DFT results

## Si dangling bond backed by C_2O in the interface region of SiO2 on the 3C-SiC(001) substrate, 0.8 Å into the 3C-SiC from interface 1, total charge 0, reaction: Si• + HF → Si-F + H
r²SCAN + transition-state theory with a kT/h prefactor results
remark: one path at one site in one model; the released atom ends up bonded, not free; not checked against measurements
log10 of the ZPE-corrected forward rate constant in s⁻¹ at 125 °C: -5.2
log10 of the ZPE-corrected forward rate constant in s⁻¹ at 400 °C: 2.4

## SiH2I adsorbate on the silicon-terminated (111) face of NiSi2 already covered by 15.6 additional silicon atoms per square nanometer, periodic surface cell of 1.15 square nanometres
rev-vdW-DF2 results
remark: the surface itself rearranges; the layer rearranges into a lower form than its reference
net charge of the adsorbed species by Bader analysis: -0.02 e
adsorption-induced work function change: -0.30 eV
top harmonic vibrational frequency of the adsorbed species: 2162 cm⁻¹